Computed values

formula, system, functional, remark, quadrupole coupling C_Q of ⁶⁷Zn [MHz]
amorphous indium zinc oxide with an atomic In:Zn ratio of 1:3, "Zn atom (bonded to 4 O at 1.93 to 2.02 Å), defect-free, quenched sample 5", LAK on r²SCAN geometries, such values missed their lab check; a learned potential made the glass, 29.9